Simulation summary

Dicarbonyl(cyclopentadienyl)(ethyl)ruthenium adsorbed on a full inhibitor layer of bis(dimethylamino)dimethylsilane (bound by SiMe2(NMe2)2 + H* → SiC4H12N* + C2H7N; 2.1 per nm²) on amorphous SiO2 with 4.1 OH per nm² (1.45 nm² cell) was studied in transition-state theory on rev-vdW-DF2//r2SCAN+rVV10 (remark: not checked against measurements; one patch of a glass that a learned potential made; the slab has a lower form; with estimated vibrations), where its activation energy for molecular desorption from the Arrhenius equation at 250 °C equals 0.60 eV, its log10(k_des/s⁻¹) for molecular desorption at 150 °C equals 10.7, its log10(k_des/s⁻¹) for molecular desorption at 250 °C equals 12.1 and its log10(k_des/s⁻¹) for molecular desorption at 350 °C equals 13.0. Tris(methylcyclopentadienyl)yttrium adsorbed on a full inhibitor layer of aniline (bound by aniline + OH* → C6H6N* + H2O; 4.2 per nm²) on a-HfO₂ with an OH site density of 6.7 sites/nm² (surface cell area 1.19 nm²) was studied in transition-state theory on optB88-vdW//r2SCAN+rVV10 (remark: not checked against measurements; one patch of a glass that a learned potential made; with estimated vibrations), where its activation energy for molecular desorption from the Arrhenius equation at 250 °C equals 0.99 eV, its log10(k_des/s⁻¹) for molecular desorption at 150 °C equals 6.4, its log10(k_des/s⁻¹) for molecular desorption at 250 °C equals 8.7 and its log10(k_des/s⁻¹) for molecular desorption at 350 °C equals 10.2. (ethylcyclopentadienyl)(pyrrolyl)ruthenium adsorbed on a full inhibitor layer of bis(dimethylamino)dimethylsilane (bound by SiMe2(NMe2)2 → SiC4H12N* + C2H6N*; 1.1 per nm²) on bare TiN(100) (1.78 nm² cell) was studied in transition-state theory on r2SCAN+rVV10 (remark: not checked against measurements; its electronic state is in doubt; with estimated vibrations), where its activation energy for molecular desorption from the Arrhenius equation at 250 °C equals 0.60 eV, its log10 of the prefactor of molecular desorption in s⁻¹ at 250 °C equals 18.0, its log10(k_des/s⁻¹) for molecular desorption at 150 °C equals 10.8 and its log10(k_des/s⁻¹) for molecular desorption at 250 °C equals 12.2. Within transition-state theory on r2SCAN+rVV10, MoCl5 adsorbed on a full inhibitor layer of pinacolborane (bound by HBpin → BC6H12O2* + ½ H2; 2.7 per nm²) on bare W(110) (1.48 nm² cell) (remark: not checked against measurements; each molecule is taken to wait as the bound ion; it binds more strongly between the inhibitors; the adsorbed precursor is ionized, so this holds only at about one per cell; with estimated vibrations) is found to have an activation energy for molecular desorption from the Arrhenius equation at 400 °C of 2.08 eV, a log10 of the prefactor of molecular desorption in s⁻¹ at 400 °C of 16.8, a log10(k_des/s⁻¹) for molecular desorption at 250 °C of -3.2, a log10(k_des/s⁻¹) for molecular desorption at 400 °C of 1.3 and a log10(k_des/s⁻¹) for molecular desorption at 550 °C of 4.1.